Simulation summary

compound	symmetry	method	result
titanium vanadium oxide (Ti₃V₂O₉)	No. 15	r²SCAN+U	mean Bader charge (Ti) 2.40 e; mean Bader charge (V) 1.97 e; mean Bader charge (O) -1.24 e
barium gold aluminum germanide (Ba₂Au₂Al₆Ge₃)	No. 107	DFT (r2SCAN)	mean Bader charge (Ba) 1.28 e; mean Bader charge (Au) -3.06 e; mean Bader charge (Al) 1.65 e; mean Bader charge (Ge) -2.12 e
gold gallium germanide (AuGaGe)	No. 216	DFT (r2SCAN)	mean Bader charge (Au) -0.93 e; mean Bader charge (Ga) 0.61 e; mean Bader charge (Ge) 0.32 e
CaCu2GaSi	Imm2	DFT (r2SCAN)	mean Bader charge (Ca) 1.39 e; mean Bader charge (Cu) -0.40 e; mean Bader charge (Ga) -0.01 e; mean Bader charge (Si) -0.58 e